Crystal	Space group	System	Functional	Remark	Result
Ta3W5	P4/mmm	(110) surface, 4.5 Å film	DFT-r2SCAN	-	average nearest-neighbor distance 2.602 Å; z_max − z_min of the slab's atomic positions 2.163 Å; minimum distance between any two atoms 2.534 Å
VWMoMn	F-43m, No. 216	-	PBE0	-	calculated largest energy gap near the Fermi level 0.528 eV; calculated HOMO-LUMO energy gap ΔE_HL 0.528 eV
Rh2ZnGe	P4/mmm	(110) surface, 8.5 Å film	DFT-PBEsol	-	work function 4.9 eV
Ni3PtO8	P-3m1, No. 164	-	BEEF-vdW	-	formation enthalpy -0.6 eV atom⁻¹
SrLaSi3	Cmcm	(001) surface, 14.1 Å film	DFT-r2SCAN	-	work function 3.0 eV
LiCu2AgCl4	I-4, No. 82	-	r²SCAN0	-	calculated energy band gap 3.7 eV
CaMnAsH	P4/nmm, No. 129	(100) face, slab thickness = 7.6 Å	DFT (LDA)	-	total magnetic moment per atom 0.6 μ_B/atom
Cs2CeI6	Fm-3m	-	DFT-PBEsol	-	formation enthalpy -1.6 eV atom⁻¹
CrNi4	I4/m, No. 87	(001) face, slab thickness = 5.2 Å	DFT-r2SCAN	-	work function 4.6 eV
LaCuO3	Pbcm, No. 57	-	vdW-DF-C09	-	calculated energy band gap 0.8 eV
Ta2RuSi2	C2/m, No. 12	substitutional arsenic impurity at the silicon site (As_Si), site fraction 1/12	DFT-PBEsol	-	substitution energy E_sub 1.1 eV
SrCa2Mg2Ga2	R-3m	(11-20) surface, 4.8 Å film	DFT-HSE06	doubtful: it includes the strain energy of another functional's geometry	surface energy γ 0.6 J m-2
Sr2RuRhGe2	P-4m2, No. 115	neutral rhodium on the germanium site (Rh_Ge), 24 atoms per supercell, pure elements as reference	MS-PBEl	doubtful: it includes the strain energy of another functional's geometry	ΔE_f 2.4 eV
ZrNbIr10	C2/m, No. 12	-	r²SCAN+rVV10	-	mean density of states in a window of roughly ±0.4 eV centred on E_F 0.709 states/eV per atom
La3RhAl3Sn2	P-62m, No. 189	-	DFT-PBEsol	without LO-TO splitting	highest-frequency Γ mode without LO–TO splitting 302 cm-1
Au4Ag4Sn	I4/mmm, No. 139	-	DFT-PBEsol	-	formation enthalpy -0.1 eV atom⁻¹